Ta2In2CS2 (R-3m)
functional: vdW-DF3-opt2
net magnetic moment μ: 0.00 Bohr magnetons per atom

BaCaYInTe4 (P2/m)
functional: r2SCAN meta-GGA
theoretical density: 5.11 g/cm³
formation energy ΔE_cp relative to the most competing phases: 46 meV per atom
cohesive energy of the solid: 4.04 eV/atom